First-principles data

Within PET-OMat-S (machine-learned potential), TaNb2Mn3 in P4/mmm is found to have a shear modulus (Hill average) of 94.28 GPa, a Young's modulus (Hill average) of 246.8 GPa, an elastic constant C11 of 402.1 GPa, an elastic constant C12 of 122.7 GPa, an elastic constant C13 of 122.4 GPa and an elastic constant C33 of 400.2 GPa.